{"compound": "ordered Sn0.25Ge1.75C", "space_group": "C2", "method": "GGA-PBEsol", "remark": "doubtful: the cell and its end members may not have kept one structure", "mixing energy relative to Ge2C and Sn2C in the I-4m2 structure [meV/atom]": 20.88}